1. HfZrO₄ [Pc, No. 7], C substituting for O, an ordered alloy, in its lowest form at each charge: r²SCAN (remark: the supercell may bias an open shell's anisotropy; not checked against measurements) P_min (q = +3, E_F at VBM), lowest principal value of the elastic dipole tensor P_ij (P > 0 for expansion) 5.7 eV, elastic dipole tensor, middle principal component, q = +3, E_F at VBM, positive if the defect expands the lattice 8.4 eV, maximum eigenvalue of the elastic dipole tensor P_ij for q = +3 and E_F = E_VBM (positive = expansive) 15.2 eV
2. Si, pair made of a substitutional Al atom and an interstitial Ni atom, in its lowest form at each charge: r²SCAN algebraically smallest eigenvalue of P_ij, the elastic dipole tensor, in the 0 charge state (positive if the crystal expands) 1.6 eV, intermediate eigenvalue of the elastic dipole tensor in charge state 0 (positive for lattice expansion) 7.3 eV, largest principal value of the elastic dipole tensor in charge state 0 (positive for lattice expansion) 10.6 eV
3. theta-Al₂O₃ [C2/m, No. 12], pair made of an interstitial H atom and an interstitial H atom, in its lowest form at each charge: r²SCAN (remark: the pair may not be bound; not checked against measurements) P_min (q = +2, E_F at VBM), lowest principal value of the elastic dipole tensor P_ij (P > 0 for expansion) -0.6 eV, elastic dipole tensor, middle principal component, q = +2, E_F at VBM, positive if the defect expands the lattice 7.9 eV, maximum eigenvalue of the elastic dipole tensor P_ij for q = +2 and E_F = E_VBM (positive = expansive) 12.4 eV
4. MgO [Fm-3m], vacancy of Mg next to interstitial H, in its lowest form at each charge: DD-r2SCAN (remark: the supercell may bias an open shell's anisotropy; not checked against measurements) algebraically smallest eigenvalue of P_ij, the elastic dipole tensor, in the 0 charge state (positive if the crystal expands) -1.3 eV, intermediate eigenvalue of the elastic dipole tensor in charge state 0 (positive for lattice expansion) 4.3 eV, largest principal value of the elastic dipole tensor in charge state 0 (positive for lattice expansion) 4.3 eV
5. hexagonal La₂O₃, pair made of F substituting for O and an O vacancy defect, in the lowest form on its migration path: GGA-PBEsol (remark: the pair may not be bound; a rival form or path lies close; not checked against measurements) P_min (q = +3, E_F at VBM), lowest principal value of the elastic dipole tensor P_ij (P > 0 for expansion) 5.2 eV, elastic dipole tensor, middle principal component, q = +3, E_F at VBM, positive if the defect expands the lattice 6.2 eV, maximum eigenvalue of the elastic dipole tensor P_ij for q = +3 and E_F = E_VBM (positive = expansive) 6.2 eV
6. zinc-blende SiC, pair made of O substituting for C and P substituting for Si, in its lowest form at each charge: HSE (remark: the pair may not be bound; not checked against measurements) P_min (q = +3, E_F at VBM), lowest principal value of the elastic dipole tensor P_ij (P > 0 for expansion) -7.0 eV, elastic dipole tensor, middle principal component, q = +3, E_F at VBM, positive if the defect expands the lattice -7.0 eV, maximum eigenvalue of the elastic dipole tensor P_ij for q = +3 and E_F = E_VBM (positive = expansive) 6.5 eV
7. GaN, pair made of F substituting for N and an interstitial F atom, in its lowest form at each charge: HSE (remark: not checked against measurements) P_min (q = +1, E_F at VBM), lowest principal value of the elastic dipole tensor P_ij (P > 0 for expansion) 11.9 eV, elastic dipole tensor, middle principal component, q = +1, E_F at VBM, positive if the defect expands the lattice 15.4 eV, maximum eigenvalue of the elastic dipole tensor P_ij for q = +1 and E_F = E_VBM (positive = expansive) 21.9 eV
8. wurtzite AlN [P63mc], Sn on Al's site, in its lowest form at each charge: HSE (remark: not checked against measurements) P_min (q = -1, E_F at VBM), lowest principal value of the elastic dipole tensor P_ij (P > 0 for expansion) 18.0 eV, elastic dipole tensor, middle principal component, q = -1, E_F at VBM, positive if the defect expands the lattice 19.3 eV, maximum eigenvalue of the elastic dipole tensor P_ij for q = -1 and E_F = E_VBM (positive = expansive) 19.3 eV
9. Ir, pair made of a substitutional Mo atom and a vacancy, in the lowest form on its migration path: GGA-PBEsol (remark: a rival form or path lies close; this method missed its lab check) lowest principal elastic dipole moment (positive sign: defect expands the lattice) -10.9 eV, middle principal value of the elastic dipole tensor P_ij (positive = expands the crystal) -10.9 eV, maximum eigenvalue of the elastic dipole tensor P_ij (positive = expansive) -10.5 eV
10. bixbyite Y₂O₃, Zr substituting for Y, in its lowest form at each charge: DD-r2SCAN (remark: not checked against measurements) P_min (q = +1, E_F at VBM), lowest principal value of the elastic dipole tensor P_ij (P > 0 for expansion) -8.2 eV, elastic dipole tensor, middle principal component, q = +1, E_F at VBM, positive if the defect expands the lattice -7.3 eV, maximum eigenvalue of the elastic dipole tensor P_ij for q = +1 and E_F = E_VBM (positive = expansive) -5.9 eV
11. Ru, pair made of a substitutional In atom and a vacancy, in the lowest form on its migration path: RPBE (remark: a rival form or path lies close; the same calculation in PBEsol missed its lab check) lowest principal elastic dipole moment (positive sign: defect expands the lattice) 2.4 eV, middle principal value of the elastic dipole tensor P_ij (positive = expands the crystal) 2.4 eV, maximum eigenvalue of the elastic dipole tensor P_ij (positive = expansive) 8.0 eV
12. AlAs, pair made of Si substituting for Al and an Al vacancy defect, in the lowest form on its migration path: r²SCAN (remark: not checked against measurements) P_min (q = -2, E_F at VBM), lowest principal value of the elastic dipole tensor P_ij (P > 0 for expansion) -7.6 eV, elastic dipole tensor, middle principal component, q = -2, E_F at VBM, positive if the defect expands the lattice -7.0 eV, maximum eigenvalue of the elastic dipole tensor P_ij for q = -2 and E_F = E_VBM (positive = expansive) -6.2 eV
13. bixbyite In₂O₃, S substituting for O, in its lowest form at each charge: r²SCAN (remark: not checked against measurements) algebraically smallest eigenvalue of P_ij, the elastic dipole tensor, in the 0 charge state (positive if the crystal expands) 10.8 eV, intermediate eigenvalue of the elastic dipole tensor in charge state 0 (positive for lattice expansion) 12.9 eV, largest principal value of the elastic dipole tensor in charge state 0 (positive for lattice expansion) 19.9 eV
14. zinc-blende SiGe [F-43m], interstitial F, an ordered alloy, in its lowest form at each charge: r²SCAN (remark: not checked against measurements) P_min (q = -1, E_F at VBM), lowest principal value of the elastic dipole tensor P_ij (P > 0 for expansion) 1.6 eV, elastic dipole tensor, middle principal component, q = -1, E_F at VBM, positive if the defect expands the lattice 4.3 eV, maximum eigenvalue of the elastic dipole tensor P_ij for q = -1 and E_F = E_VBM (positive = expansive) 4.3 eV
15. rutile GeO₂, pair made of F substituting for O and an O vacancy defect, in its lowest form at each charge: HSE (remark: not checked against measurements) P_min (q = +1, E_F at VBM), lowest principal value of the elastic dipole tensor P_ij (P > 0 for expansion) -5.9 eV, elastic dipole tensor, middle principal component, q = +1, E_F at VBM, positive if the defect expands the lattice 1.1 eV, maximum eigenvalue of the elastic dipole tensor P_ij for q = +1 and E_F = E_VBM (positive = expansive) 15.5 eV
16. ZrSiO4 [I41/amd], Y on Zr's site, in its lowest form at each charge: DD-r2SCAN (remark: the supercell may bias an open shell's anisotropy; not checked against measurements) algebraically smallest eigenvalue of P_ij, the elastic dipole tensor, in the 0 charge state (positive if the crystal expands) 11.9 eV, intermediate eigenvalue of the elastic dipole tensor in charge state 0 (positive for lattice expansion) 13.9 eV, largest principal value of the elastic dipole tensor in charge state 0 (positive for lattice expansion) 17.6 eV
17. low quartz (SiO₂), pair made of C substituting for Si and an interstitial Cu atom, in its lowest form at each charge: HSE (remark: not checked against measurements) P_min (q = +1, E_F at VBM), lowest principal value of the elastic dipole tensor P_ij (P > 0 for expansion) -9.5 eV, elastic dipole tensor, middle principal component, q = +1, E_F at VBM, positive if the defect expands the lattice -6.7 eV, maximum eigenvalue of the elastic dipole tensor P_ij for q = +1 and E_F = E_VBM (positive = expansive) -1.7 eV
18. anatase (TiO₂), interstitial Si atom, in the lowest form on its migration path: HSE (remark: not checked against measurements) P_min (q = +4, E_F at VBM), lowest principal value of the elastic dipole tensor P_ij (P > 0 for expansion) 16.3 eV, elastic dipole tensor, middle principal component, q = +4, E_F at VBM, positive if the defect expands the lattice 19.6 eV, maximum eigenvalue of the elastic dipole tensor P_ij for q = +4 and E_F = E_VBM (positive = expansive) 19.9 eV
19. cubic diamond (C), interstitial Ni atom, in the lowest form on its migration path: HSE (remark: the same calculation in r2SCAN missed its lab check) algebraically smallest eigenvalue of P_ij, the elastic dipole tensor, in the 0 charge state (positive if the crystal expands) 25.6 eV, intermediate eigenvalue of the elastic dipole tensor in charge state 0 (positive for lattice expansion) 55.0 eV, largest principal value of the elastic dipole tensor in charge state 0 (positive for lattice expansion) 55.0 eV
20. alpha-MoSi₂, N substituting for Si: r²SCAN (remark: not checked against measurements) lowest principal elastic dipole moment (positive sign: defect expands the lattice) -9.3 eV, middle principal value of the elastic dipole tensor P_ij (positive = expands the crystal) -9.3 eV, maximum eigenvalue of the elastic dipole tensor P_ij (positive = expansive) 14.0 eV
21. InGaZnO4 [P2/m], Ti on Ga's site, with its cations ordered, in its lowest form at each charge: r²SCAN (remark: not checked against measurements) P_min (q = +1, E_F at VBM), lowest principal value of the elastic dipole tensor P_ij (P > 0 for expansion) 1.2 eV, elastic dipole tensor, middle principal component, q = +1, E_F at VBM, positive if the defect expands the lattice 2.0 eV, maximum eigenvalue of the elastic dipole tensor P_ij for q = +1 and E_F = E_VBM (positive = expansive) 8.5 eV
22. β-Si₃N₄, pair made of C substituting for Si and O substituting for N, in its lowest form at each charge: r²SCAN (remark: not checked against measurements) P_min (q = -1, E_F at VBM), lowest principal value of the elastic dipole tensor P_ij (P > 0 for expansion) -11.7 eV, elastic dipole tensor, middle principal component, q = -1, E_F at VBM, positive if the defect expands the lattice -6.9 eV, maximum eigenvalue of the elastic dipole tensor P_ij for q = -1 and E_F = E_VBM (positive = expansive) 3.0 eV
23. CuAu-I ordered InGaAs₂ [P4̄m2, No. 115], As vacancy defect, an ordered alloy, in its lowest form at each charge: r²SCAN (remark: not checked against measurements) P_min (q = +1, E_F at VBM), lowest principal value of the elastic dipole tensor P_ij (P > 0 for expansion) -10.2 eV, elastic dipole tensor, middle principal component, q = +1, E_F at VBM, positive if the defect expands the lattice -3.8 eV, maximum eigenvalue of the elastic dipole tensor P_ij for q = +1 and E_F = E_VBM (positive = expansive) 3.6 eV
24. C54 TiSi₂, Li substituting for Ti: GGA-PBEsol (remark: not checked against measurements) lowest principal elastic dipole moment (positive sign: defect expands the lattice) -2.2 eV, middle principal value of the elastic dipole tensor P_ij (positive = expands the crystal) 0.7 eV, maximum eigenvalue of the elastic dipole tensor P_ij (positive = expansive) 3.8 eV